DFT results

L12 PtNi3 (space group Pm-3m) by DFT (PBE) (remark: without LO-TO splitting) → top optical phonon 246 cm⁻¹
MgZnSe2 (space group P3m1) by DFT (PBEsol) (remark: without LO-TO splitting) → top optical phonon 292 cm⁻¹
BeCo (space group Pm-3m) by PET-OMat-S (machine-learned potential) (remark: without LO-TO splitting) → top optical phonon 522 cm⁻¹
RbBiTe2 (space group P6_3/mmc) by DFT (PBEsol) (remark: without LO-TO splitting) → top optical phonon 137 cm⁻¹